| Crystal | Symmetry | Theory | Mean net atomic charge of Cs from Bader analysis [e] | Mean net atomic charge of Ca from Bader analysis [e] | Mean net atomic charge of Hf from Bader analysis [e] | Mean net atomic charge of F from Bader analysis [e] |
|---|---|---|---|---|---|---|
| CaCsF7Hf | Cmcm | r2SCAN | 0.94 | 1.71 | 2.92 | -0.80 |